Computed values

Q: What does a mean-field microkinetic model on rev-vdW-DF2 (worse than guessing on published processes) give for thermal ALD of rhodium on Rh(111) with Rh(N,N'-dimethylacetamidinate)(CO)2 followed by H2O (doses: 10 Pa for 2 s then 100 Pa for 10 s, with 5 s purges, Me-amd: N,N'-dimethylacetamidinate) (remark: this model missed its lab check; the model has no sink for the precursor's carbon, so any that stays limits growth; unlimited, CVD-like growth from an endless supply of gas, with solid C favoured)?
A: The net growth per cycle (GPC) of Rh at 300 °C is 3.5 atoms/nm².